DFT results

GeSb₂S₄, 2D form
functional: PET-OMat-S (machine-learned potential)
mean in-plane Young's modulus of the sheet: 69.23 N/m

cadmium tin oxide CdSnO₂, 2D form
functional: LDA
mean in-plane Young's modulus of the sheet: 20.74 N/m

Sb, 2D form
functional: MACE-MPA-0 (machine-learned potential)
mean in-plane Young's modulus of the sheet: 26.34 N/m

bismuth telluride Bi₂Te₃, 2D form
functional: revPBE+D3(BJ)
mean in-plane Young's modulus of the sheet: 56.36 N/m

InBiPCl, 2D form
functional: PBEsol
mean in-plane Young's modulus of the sheet: 38.36 N/m

ZnGeBr₆, 2D form
functional: PET-OMAD-S+D3(BJ) (machine-learned potential)
mean in-plane Young's modulus of the sheet: 24.11 N/m

manganese bromide MnBr₂, 2D form
functional: PBEsol
remark: not the ground state
mean in-plane Young's modulus of the sheet: 30.82 N/m
largest spin moment on one atom: 4.302 μB

ordered InSe₀.₅S₀.₅, 2D form
functional: PBE
mean in-plane Young's modulus of the sheet: 49.58 N/m

iridium oxide IrO₂, 2D form
functional: SevenNet-l3i5 (machine-learned potential)
mean in-plane Young's modulus of the sheet: 108.3 N/m

ordered VSe₁.₅Te₀.₅, 2D form
functional: PBE
mean in-plane Young's modulus of the sheet: 69.24 N/m
largest spin moment on one atom: 1.026 μB

BN, 2D form
functional: PBE
mean in-plane Young's modulus of the sheet: 273.0 N/m

ordered W₀.₅Mo₀.₅Te₂, 2D form
functional: PET-MAD-S 1.6+D3(BJ) (machine-learned potential)
mean in-plane Young's modulus of the sheet: 72.53 N/m

Mo₃Se₂S₄, 2D form
functional: PBE
mean in-plane Young's modulus of the sheet: 116.4 N/m

tungsten sulfide WS₂, 2D form
functional: Stillinger-Weber (force field)
mean in-plane Young's modulus of the sheet: 123.1 N/m

InSe, sheet
functional: PBE
mean in-plane Young's modulus of the sheet: 23.76 N/m

ordered GaSe₀.₅S₀.₅, 2D form
functional: PBE+D3(BJ)
mean in-plane Young's modulus of the sheet: 69.72 N/m

WMoSe4, sheet
functional: GFN1-xTB (tight binding)
mean in-plane Young's modulus of the sheet: 90.09 N/m

BiSbTe₃, 2D form
functional: PBEsol+D3
mean in-plane Young's modulus of the sheet: 61.17 N/m

Si, 2D form
functional: GFN1-xTB (tight binding)
mean in-plane Young's modulus of the sheet: 56.98 N/m

ordered In₀.₅Ga₀.₅Se, 2D form
functional: PBE
mean in-plane Young's modulus of the sheet: 54.64 N/m

HfNBr, sheet
functional: PBE
mean in-plane Young's modulus of the sheet: 133.2 N/m

CoBr2, sheet
functional: LDA
remark: doubtful: the k-mesh, or the interpolation on it, may be too coarse
mean in-plane Young's modulus of the sheet: 43.70 N/m

PbBrI, 2D form
functional: PBEsol
mean in-plane Young's modulus of the sheet: 14.15 N/m

magnesium chloride MgCl₂, 2D form
functional: MACE-MPA-0+D3(BJ) (machine-learned potential)
mean in-plane Young's modulus of the sheet: 40.07 N/m

WSn₃S₇Se, 2D form
functional: PET-OMat-S (machine-learned potential)
mean in-plane Young's modulus of the sheet: 60.56 N/m

GeSnF₂I₂, 2D form
functional: PET-MAD-S 1.6 (machine-learned potential)
mean in-plane Young's modulus of the sheet: 53.32 N/m

GaSe, sheet
functional: PBE
mean in-plane Young's modulus of the sheet: 65.77 N/m

gallium telluride GaTe, 2D form
functional: PBEsol+D3
mean in-plane Young's modulus of the sheet: 60.82 N/m

zinc gallium selenide ZnGa₂Se₄, 2D form
functional: PBEsol
mean in-plane Young's modulus of the sheet: 98.75 N/m

Bi, 2D form
functional: rev-vdW-DF2
mean in-plane Young's modulus of the sheet: 24.18 N/m

SnGeSe4, sheet
functional: PBE
mean in-plane Young's modulus of the sheet: 60.00 N/m

Sc2SeTe2, sheet
functional: PBEsol
mean in-plane Young's modulus of the sheet: 71.63 N/m